According to RPBE ΔSCF on r2SCAN+rVV10 geometries, a surface Ru atom (bonded to H, 6 Al and 4 Ru, and to 2 C and Pt of the adsorbate; 0.5 Å above the adsorbate-free surface's top heavy atom) beside intact adsorbed Pt(MeCp)Me3 on pristine RuAl(110) (adsorbed at a surface density of 1.00 × 10¹⁴ per cm²) (remark: its lab check passed, but had no case like this; partly dissociated, with a bond stretched by over 18%; at best metastable, as a reacted form is lower) has a Ru 3d5/2 BE shift from the substrate signal of 0.67 eV.